Computed values

crystal  space group  system  method  remark  result
InTi₃  Pm3̄m  -  HSE03  -  calculated bandgap energy 0.0 eV
Hf₂S₃Se₃Zr  P31m  nanosheet, 2 ML  r2SCAN  doubtful  IP 6.2 eV
RhAg8  I4/mmm  -  PBEsol  -  elastic tensor component C33 161.0 GPa; elastic tensor component C44 55.87 GPa; highest Gamma-point phonon wavenumber of the calculated cell 171.5 cm^-1; Poisson's ratio (Voigt–Reuss–Hill average) 0.369; longitudinal acoustic velocity (polycrystalline average) 4.074 km/s; speed of sound (shear waves, polycrystal) 1.854 km/s
In3Ga4As2Sb5  P1  Ge substituting for As (next to 3 Ga and 1 In), 1 in 4  r2SCAN  -  calculated occupied-unoccupied gap 0.000 eV
In4GaP4As  Imm2  -  HSE06  -  calculated minimum direct band gap 1.322 eV
S₄Te₂Ti₃  C2/m  -  vdW-DF3-opt1  -  density of states within about 0.4 eV of the Fermi energy 0.391 states/eV per atom
V9W  P21/m  -  HSE03  -  density of states within about 0.4 eV of the Fermi energy 1.266 states/eV per atom
ordered CdSe₀.₅Te₀.₅(100)  P4/nmm  6.2-Å-thick slab  vdW-DF3-opt2  doubtful  density of states within about 0.2 eV of the Fermi energy 0.397 states/eV per atom